{"compound": "cesium copper oxide CsCuO2", "space_group": "Cmcm, No. 63", "method": "hybrid DFT (HSE06)", "calculated energy gap [eV]": 3.00}